First-principles data

Crystal	Space group	System	Method	Remark	Result
WSi2	I4/mmm, #139	Li in solid solution, chemical potentials bounded by the elemental phases or spontaneous vacancy formation, competing compounds not considered	RPBE on r2SCAN geometries	the same calculation in r2SCAN missed its lab check; may not be converged with the cell's size; this route is in doubt	W-rich equilibrium activation enthalpy of diffusion via V_Si, with its most stable site as the zero of energy 2.15 eV; Q (V_Si mechanism, equilibrium, Si-rich, from the most stable site) 2.60 eV
CoSi2	Fm-3m, #225	Sn in solid solution, chemical potentials bounded by the elemental phases or spontaneous vacancy formation, competing compounds not considered	DFT (r2SCAN)	this method missed its lab check; this route is in doubt	Co-rich equilibrium activation enthalpy of diffusion via V_Si, with its most stable site as the zero of energy 2.99 eV; Q (V_Si mechanism, equilibrium, Si-rich, from the most stable site) 3.60 eV